Calculated properties

AgBr (silver bromide), thin film exposing the (110) face, thickness ≈ 14 Å, Rb substituted for the outermost Ag by HSEsol => E_vac − E_CBM 0.99 eV
Pb7S5Se2 (P-1), (100)-oriented surface, 8.2 Å thick film by hybrid DFT (HSE06) => E_vac − E_CBM 3.36 eV
Sn2Se3 (tin sesquiselenide) (Pnma), (001)-oriented surface, 21.4 Å thick film by DFT (PBEsol) => E_vac − E_CBM 4.60 eV
RbSb (P2_12_12_1), (100)-oriented surface, 10.8 Å thick film by HISS => E_vac − E_CBM 3.03 eV
ScCuOS (P4/nmm), (101)-oriented surface, 6.6 Å thick film by DFT (r2SCAN) => E_vac − E_CBM 2.97 eV
InAlS2 (Ima2), (010)-oriented surface, 18.0 Å thick film by DFT (PBEsol) => E_vac − E_CBM 3.94 eV
SrSnS2 (Pmn2_1), (100)-oriented surface, 4.1 Å thick film by DFT (r2SCAN) => E_vac − E_CBM 2.36 eV
ZrSnS4 (Cm), nanosheet, 4-layer slab by DFT (LDA) => E_vac − E_CBM 6.50 eV
W2SeTe3 (Cm), sheet, 3 layers by MVS (remark: doubtful) => E_vac − E_CBM 3.61 eV
WAlO4 (P21/c), (001) surface, 10.0 Å film by hybrid DFT (HSE06) (remark: doubtful) => E_vac − E_CBM 4.19 eV
RbKBrI (P4/mmm), (110)-oriented surface, 6.9 Å thick film by DFT (LDA) => E_vac − E_CBM 2.07 eV
MnPbTeO6 (P312), (11-20)-oriented surface, 5.1 Å thick film by HISS (remark: not the ground state) => E_vac − E_CBM 4.97 eV